DFT results

formula, space group, theory, theoretical band gap [eV], observed
ZnAs2, Pna21, TASK, 1.77, ZnAs2 (P21/c): band gap = 0.92 eV